A (100)-cut slab of InBi (thickness ≈ 12 Å) was studied in GGA-PBE (remark: doubtful), where its DOS within ~0.2 eV of EF equals 0.505 states/eV per atom.
ZrTiSi4 [Amm2] was studied in r²SCAN, where its DOS within ~0.2 eV of EF equals 0.206 states/eV per atom.